[HSE12s] Gd₂CoAl₄Ge₂ (I4/mmm), (001) face, 9.7 Å thick layer: electronic density of states near the Fermi level (within about 0.2 eV) = 0.346 states/eV per atom, maximum atom-resolved spin moment = 7.189 Bohr magnetons
[HISS] Pt7Pd2 (P-31m): electronic density of states near the Fermi level (within about 0.2 eV) = 1.244 states/eV per atom
[MS-B86bl] Zr₂Ni₄ZnAl (P3̄m1), (101̄0) face, 7.0 Å thick layer: electronic density of states near the Fermi level (within about 0.2 eV) = 0.634 states/eV per atom
[r²SCAN+rVV10] RuRhCoAl (P3m1), (112̄0) face, 6.8 Å thick layer: electronic density of states near the Fermi level (within about 0.2 eV) = 0.758 states/eV per atom, DOS spin polarization near EF = -28.18 %, maximum atom-resolved spin moment = 2.236 Bohr magnetons
[HSE06] Ag4Cu, (0001) film, about 11 Å thick ({111} on the underlying cubic axes), with Li for the outermost Ag: electronic density of states near the Fermi level (within about 0.2 eV) = 0.319 states/eV per atom
[optPBE-vdW] CaCo₂As₂ (P4/nmm), (100) face, 8.1 Å thick layer: electronic density of states near the Fermi level (within about 0.2 eV) = 0.842 states/eV per atom, maximum atom-resolved spin moment = 0.001 Bohr magnetons
[MGGAC] Ga2PSb, (010) film, about 7 Å thick ({11-20} on the underlying hexagonal axes), with B for the outermost Ga: electronic density of states near the Fermi level (within about 0.2 eV) = 0.265 states/eV per atom
[PBEsol] SrAuAs (P6̄m2), (112̄0) face, 11.0 Å thick layer: electronic density of states near the Fermi level (within about 0.2 eV) = 0.215 states/eV per atom
[MS-B86bl] V₃Mo₂ (R3̄m), (112̄0) face, 6.3 Å thick layer: electronic density of states near the Fermi level (within about 0.2 eV) = 1.293 states/eV per atom
[r²SCAN+D3(BJ)+SOC] Au₃In₂Bi₂ (C2/m), (001) face, 17.2 Å thick layer: electronic density of states near the Fermi level (within about 0.2 eV) = 0.351 states/eV per atom
[r²SCAN+rVV10] Nb2WTiO8 (Cmmm), (010) surface, 6.9 Å film: electronic density of states near the Fermi level (within about 0.2 eV) = 0.536 states/eV per atom
[PBEsol] BaY2O2 (I4/mmm), (101) surface, 7.7 Å film: electronic density of states near the Fermi level (within about 0.2 eV) = 0.691 states/eV per atom
[r²SCAN+SOC] LaRh2 (P63/mmc), (10-10) surface, 4.6 Å film: electronic density of states near the Fermi level (within about 0.2 eV) = 1.251 states/eV per atom
[PBEsol] Ta₃W₄Mo (P4/mmm), (110) face, 4.5 Å thick layer: electronic density of states near the Fermi level (within about 0.2 eV) = 1.405 states/eV per atom
[HSE06] Au4Al (P213), (001) surface, 6.9 Å film (remark: doubtful): electronic density of states near the Fermi level (within about 0.2 eV) = 0.296 states/eV per atom
[PBEsol] La₂AgCu (Pmn2₁): electronic density of states near the Fermi level (within about 0.2 eV) = 0.839 states/eV per atom
[SCAN+rVV10] BaPt₂GeBi (P2₁/m): electronic density of states near the Fermi level (within about 0.2 eV) = 0.357 states/eV per atom
[HSE06] In6Al7 (R-3m), (10-11) surface, 14.3 Å film: electronic density of states near the Fermi level (within about 0.2 eV) = 0.403 states/eV per atom
[LDA] Pt2Ni5 (I4/mmm), (101) surface, 7.9 Å film: electronic density of states near the Fermi level (within about 0.2 eV) = 1.909 states/eV per atom, DOS spin polarization near EF = -65.70 %, maximum atom-resolved spin moment = 0.801 Bohr magnetons
[LDA] In₃BiTe₄ (I4/mmm), (100) face, 9.4 Å thick layer: electronic density of states near the Fermi level (within about 0.2 eV) = 0.622 states/eV per atom
[BLYP] ZrAu₂, film, in (100) orientation,, thickness ≈ 7 Å, Ag substituted for the outermost Au: electronic density of states near the Fermi level (within about 0.2 eV) = 1.024 states/eV per atom
[r2SCAN] ZrTi3Nb3, (001) film, about 15 Å thick (on the ordered crystal's own axes), with Sc for the outermost Zr: electronic density of states near the Fermi level (within about 0.2 eV) = 1.385 states/eV per atom
[MS0] WSi, film, in (101) orientation,, thickness t ≈ 11 Å: electronic density of states near the Fermi level (within about 0.2 eV) = 0.334 states/eV per atom
[HISS] Ta₅WMo₆ (Immm), (001) face, 20.3 Å thick layer: electronic density of states near the Fermi level (within about 0.2 eV) = 0.565 states/eV per atom
[TM] YPo (Fm3̄m): electronic density of states near the Fermi level (within about 0.2 eV) = 0.671 states/eV per atom, Fermi velocity averaged over the Fermi surface = 6.935 10⁵ m/s
[r²SCAN+SOC] SrCa₃Rh (P1̄), (001) face, 14.1 Å thick layer: electronic density of states near the Fermi level (within about 0.2 eV) = 0.632 states/eV per atom
[r2SCAN] TaNb₅Ru₆ (Immm), (001) face, 12.6 Å thick layer: electronic density of states near the Fermi level (within about 0.2 eV) = 0.827 states/eV per atom
[LDA] Cd6SSe5 (Cmmm), (100) surface, 8.4 Å film: electronic density of states near the Fermi level (within about 0.2 eV) = 0.312 states/eV per atom
[r2SCAN] Pt₂AgB (R3m), (112̄0) face, 6.0 Å thick layer (remark: doubtful): electronic density of states near the Fermi level (within about 0.2 eV) = 0.250 states/eV per atom
[optPBE-vdW] BaPdAg₂In₄ (R3̄m), (101̄0) face, 4.0 Å thick layer: electronic density of states near the Fermi level (within about 0.2 eV) = 0.728 states/eV per atom
[rev-vdW-DF2] Cr₂Rh₅, film, in (001) orientation,, thickness ≈ 10 Å, indexed as {11-23} in the underlying hexagonal cell, Au substituted for the outermost Rh (remark: doubtful): electronic density of states near the Fermi level (within about 0.2 eV) = 1.180 states/eV per atom, DOS spin polarization near EF = 5.13 %, maximum atom-resolved spin moment = 2.710 Bohr magnetons
[PBEsol] CsRbO₂Cl (Cm), (010) face, 7.3 Å thick layer (remark: doubtful: the cells may differ in a second way, such as a distortion that only some of them made, so their differences needn't come from the stated change): electronic density of states near the Fermi level (within about 0.2 eV) = 1.107 states/eV per atom